r²SCAN predicts that Mg2C3 (C2/m, no. 12) has a lattice thermal conductivity in its best direction at 300 K by the Boltzmann equation in r2SCAN of 17.61 W/(m K).
r²SCAN+rVV10 predicts that CdInSbTe (R3m, no. 160) has a lattice thermal conductivity in its best direction at 300 K by the Boltzmann equation in r2SCAN of 5.54 W/(m K).
r²SCAN gives AgCdAlTe3 (Cm, no. 8) a lattice thermal conductivity in its best direction at 300 K by the Boltzmann equation in r2SCAN of 2.24 W/(m K).
r²SCAN+rVV10 predicts that BiSb3Te3 (R3m, no. 160) (temperature: 300) (remark: without scattering by electrons; metallic, and in good metals electrons carry most of the heat; the lattice part leaves out scattering by electrons, so may be too high) has a lattice thermal conductivity in its best direction at 300 K by the Boltzmann equation in r2SCAN of 2.11 W/(m K), a mean lattice thermal conductivity with one isotope of each element at 300 K by the Boltzmann equation in r2SCAN of 1.58 W/(m K), a lattice thermal conductivity along a at 300 K by the Boltzmann equation in r2SCAN of 2.11 W/(m K), a lattice thermal conductivity along b at 300 K by the Boltzmann equation in r2SCAN of 2.11 W/(m K) and a lattice thermal conductivity along c at 300 K by the Boltzmann equation in r2SCAN of 0.50 W/(m K).
r²SCAN gives Ba3Sn2 (P4/mbm, no. 127) (temperature: 300) (remark: without scattering by electrons or spins; metallic, and in good metals electrons carry most of the heat; the lattice part leaves out scattering by electrons, so may be too high) a lattice thermal conductivity in its best direction at 300 K by the Boltzmann equation in r2SCAN of 0.90 W/(m K), a mean lattice thermal conductivity with one isotope of each element at 300 K by the Boltzmann equation in r2SCAN of 0.90 W/(m K), a lattice thermal conductivity along a at 300 K by the Boltzmann equation in r2SCAN of 0.90 W/(m K), a lattice thermal conductivity along b at 300 K by the Boltzmann equation in r2SCAN of 0.90 W/(m K) and a lattice thermal conductivity along c at 300 K by the Boltzmann equation in r2SCAN of 0.90 W/(m K).
r²SCAN predicts that CaCuAs (Pnma, no. 62) has a lattice thermal conductivity in its best direction at 300 K by the Boltzmann equation in r2SCAN of 0.95 W/(m K).
r²SCAN predicts that BaNd2ZnS5 (I4/mcm, no. 140) has a lattice thermal conductivity in its best direction at 300 K by the Boltzmann equation in r2SCAN of 1.43 W/(m K).
r²SCAN+rVV10 predicts that MgGa2GeN4 (I-42m, no. 121) has a lattice thermal conductivity in its best direction at 300 K by the Boltzmann equation in r2SCAN of 92.67 W/(m K).
r²SCAN+rVV10 predicts that HgGa4Sb4Te (Cm, no. 8) (temperature: 300) has a lattice thermal conductivity in its best direction at 300 K by the Boltzmann equation in r2SCAN of 4.39 W/(m K), a mean lattice thermal conductivity with one isotope of each element at 300 K by the Boltzmann equation in r2SCAN of 3.19 W/(m K), a share of the heat-carrying phonons' scattering that is by four-phonon collisions at 300 K by the Boltzmann equation in r2SCAN of 22.0 %, a free path beyond which half of the heat is carried at 300 K by the Boltzmann equation in r2SCAN of 39.3 nm, a lattice thermal conductivity along a at 300 K by the Boltzmann equation in r2SCAN of 2.74 W/(m K) and a lattice thermal conductivity along b at 300 K by the Boltzmann equation in r2SCAN of 4.39 W/(m K).
r²SCAN+rVV10 predicts that ZnInON (Pca2_1, no. 29) has a lattice thermal conductivity in its best direction at 300 K by the Boltzmann equation in r2SCAN of 29.38 W/(m K).
r²SCAN predicts that delafossite CuCoO2 (R-3m) has a lattice thermal conductivity in its best direction at 300 K by the Boltzmann equation in r2SCAN of 109.96 W/(m K).
r²SCAN predicts that ScAlCO (P6_3mc, no. 186) has a lattice thermal conductivity in its best direction at 300 K by the Boltzmann equation in r2SCAN of 27.71 W/(m K).
r²SCAN predicts that BiAlTeO6 (P-31c, no. 163) (temperature: 300) has a lattice thermal conductivity in its best direction at 300 K by the Boltzmann equation in r2SCAN of 7.25 W/(m K), a mean lattice thermal conductivity with one isotope of each element at 300 K by the Boltzmann equation in r2SCAN of 6.58 W/(m K), a share of the heat-carrying phonons' scattering that is by four-phonon collisions at 300 K by the Boltzmann equation in r2SCAN of 6.9 %, a free path beyond which half of the heat is carried at 300 K by the Boltzmann equation in r2SCAN of 23.3 nm, a lattice thermal conductivity along a at 300 K by the Boltzmann equation in r2SCAN of 7.25 W/(m K) and a lattice thermal conductivity along b at 300 K by the Boltzmann equation in r2SCAN of 7.25 W/(m K).
r²SCAN gives Cs3GeTe3 (C2/c, no. 15) a lattice thermal conductivity in its best direction at 300 K by the Boltzmann equation in r2SCAN of 0.30 W/(m K).
r²SCAN+rVV10 predicts that CdBe4Te5 (I-4, no. 82) (temperature: 300) has a lattice thermal conductivity in its best direction at 300 K by the Boltzmann equation in r2SCAN of 12.03 W/(m K), a mean lattice thermal conductivity with one isotope of each element at 300 K by the Boltzmann equation in r2SCAN of 12.75 W/(m K), a share of the heat-carrying phonons' scattering that is by four-phonon collisions at 300 K by the Boltzmann equation in r2SCAN of 7.0 %, a free path beyond which half of the heat is carried at 300 K by the Boltzmann equation in r2SCAN of 191.5 nm, a lattice thermal conductivity along a at 300 K by the Boltzmann equation in r2SCAN of 12.03 W/(m K) and a lattice thermal conductivity along b at 300 K by the Boltzmann equation in r2SCAN of 12.03 W/(m K).
r²SCAN predicts that YInS3 (Pnma) (temperature: 300) has a lattice thermal conductivity in its best direction at 300 K by the Boltzmann equation in r2SCAN of 2.66 W/(m K), a mean lattice thermal conductivity with one isotope of each element at 300 K by the Boltzmann equation in r2SCAN of 1.64 W/(m K), a share of the heat-carrying phonons' scattering that is by four-phonon collisions at 300 K by the Boltzmann equation in r2SCAN of 9.8 %, a free path beyond which half of the heat is carried at 300 K by the Boltzmann equation in r2SCAN of 11.3 nm, a lattice thermal conductivity along a at 300 K by the Boltzmann equation in r2SCAN of 1.09 W/(m K) and a lattice thermal conductivity along b at 300 K by the Boltzmann equation in r2SCAN of 2.66 W/(m K).
r²SCAN predicts that monoclinic Cu2GeS3 (temperature: 300) has a lattice thermal conductivity in its best direction at 300 K by the Boltzmann equation in r2SCAN of 6.31 W/(m K), a mean lattice thermal conductivity with one isotope of each element at 300 K by the Boltzmann equation in r2SCAN of 6.05 W/(m K), a share of the heat-carrying phonons' scattering that is by four-phonon collisions at 300 K by the Boltzmann equation in r2SCAN of 12.9 %, a free path beyond which half of the heat is carried at 300 K by the Boltzmann equation in r2SCAN of 135.5 nm, a lattice thermal conductivity along a at 300 K by the Boltzmann equation in r2SCAN of 6.14 W/(m K) and a lattice thermal conductivity along b at 300 K by the Boltzmann equation in r2SCAN of 5.96 W/(m K). In the lab, it shows a thermal conductivity of 1.2 W/(m K) (polycrystal, 298 K).
r²SCAN gives Ca3ZnO4 (R-3c) a lattice thermal conductivity in its best direction at 300 K by the Boltzmann equation in r2SCAN of 2.34 W/(m K).
r²SCAN+rVV10 gives Mo2TeSe3 (P3m1) a lattice thermal conductivity in its best direction at 300 K by the Boltzmann equation in r2SCAN of 38.55 W/(m K).
r²SCAN gives CaV2O6 (C2/m) a lattice thermal conductivity in its best direction at 300 K by the Boltzmann equation in r2SCAN of 6.77 W/(m K).
r²SCAN+rVV10 gives InGeS3 (R-3, no. 148) (temperature: 300) a lattice thermal conductivity in its best direction at 300 K by the Boltzmann equation in r2SCAN of 7.41 W/(m K), a mean lattice thermal conductivity with one isotope of each element at 300 K by the Boltzmann equation in r2SCAN of 5.58 W/(m K), a share of the heat-carrying phonons' scattering that is by four-phonon collisions at 300 K by the Boltzmann equation in r2SCAN of 6.5 %, a free path beyond which half of the heat is carried at 300 K by the Boltzmann equation in r2SCAN of 62.0 nm, a lattice thermal conductivity along a at 300 K by the Boltzmann equation in r2SCAN of 7.41 W/(m K) and a lattice thermal conductivity along b at 300 K by the Boltzmann equation in r2SCAN of 7.41 W/(m K).
r²SCAN gives wurtzite-stannite Cu2CdSiSe4 a lattice thermal conductivity in its best direction at 300 K by the Boltzmann equation in r2SCAN of 3.26 W/(m K).
r²SCAN predicts that Cu2BeGeS4 (I-42m, no. 121) has a lattice thermal conductivity in its best direction at 300 K by the Boltzmann equation in r2SCAN of 9.48 W/(m K).
r²SCAN gives Ba2NbN3 (C2/c, no. 15) a lattice thermal conductivity in its best direction at 300 K by the Boltzmann equation in r2SCAN of 2.27 W/(m K).
r²SCAN+rVV10 predicts that Al2BiSb (P-4m2, no. 115) has a lattice thermal conductivity in its best direction at 300 K by the Boltzmann equation in r2SCAN of 26.32 W/(m K).
r²SCAN predicts that Mg3CrN4 (Pmn2_1, no. 31) has a lattice thermal conductivity in its best direction at 300 K by the Boltzmann equation in r2SCAN of 29.45 W/(m K).
r²SCAN gives ilmenite-type ZnGeO3 (R-3) a lattice thermal conductivity in its best direction at 300 K by the Boltzmann equation in r2SCAN of 10.81 W/(m K).
r²SCAN predicts that rock-salt SrTe (Fm-3m) has a lattice thermal conductivity in its best direction at 300 K by the Boltzmann equation in r2SCAN of 9.94 W/(m K) and a share of the lattice thermal conductivity in r2SCAN at 300 K that is left in grains of 50 nm of 54.2 %.
r²SCAN gives Cu2ZnGeSe2S2 (Pmn2_1, no. 31) a lattice thermal conductivity in its best direction at 300 K by the Boltzmann equation in r2SCAN of 6.61 W/(m K).
r²SCAN gives chalcopyrite CdSiAs2 (I-42d, no. 122) a lattice thermal conductivity in its best direction at 300 K by the Boltzmann equation in r2SCAN of 7.94 W/(m K).
r²SCAN+rVV10 gives Bi4In2S9 (P-3c1, no. 165) a lattice thermal conductivity in its best direction at 300 K by the Boltzmann equation in r2SCAN of 1.44 W/(m K).
r²SCAN gives AgZnGaS3 (Cm) a lattice thermal conductivity in its best direction at 300 K by the Boltzmann equation in r2SCAN of 3.70 W/(m K).